## ordered In0.25Ga0.75P0.5As0.5 (Pmm2, no. 25), +0.5% biaxial strain parallel to (001)
GGA-PBEsol results
electron effective mass: 0.05 mₑ